Within r2SCAN, IrAl3 (P63/mmc) (Na3As-type structure, in shear on (11-20) along [1-100], other stresses relaxed) is found to have a length of the most stretched Ir–Al bond at 17.5% shear strain of 3.292 Å, a length of the most stretched Ir–Al bond at 18.7% shear strain of 3.330 Å, a length of the most stretched Ir–Al bond at 19.2% shear strain of 3.356 Å, a length of the most stretched Ir–Al bond at 19.7% shear strain of 3.386 Å, a length of the most stretched Ir–Al bond at 20.1% shear strain of 3.554 Å and a length of the most stretched Ir–Al bond at 21% shear strain of 3.619 Å.